With DFT (PBEsol), we obtain for AgLiF2 [No. 8] (-2.4% uniaxial strain along [100]) a strain-induced change in total energy of 1.135 meV/atom and an axial stress under uniaxial loading (tensile positive) of -1.200 GPa. Calculations on GaIn3Te2Se2 [No. 22] (-1% uniaxial strain along [001]) with DFT (PBEsol) yield a strain-induced change in total energy of 0.516 meV/atom and an axial stress under uniaxial loading (tensile positive) of -0.458 GPa. With r2SCAN meta-GGA, we obtain for InCu2ScO4 [No. 12] (+3% biaxial strain in the (010) plane) a strain-induced change in total energy of 21.37 meV/atom and an average in-plane stress (tensile positive) of 8.537 GPa. With r2SCAN meta-GGA, we obtain for Cu3PSe4 (copper selenophosphate) [No. 31] (+1% biaxial strain in the (100) plane, other dimensions held) a strain-induced change in total energy of 1.891 meV/atom and an average in-plane stress (tensile positive) of 1.637 GPa.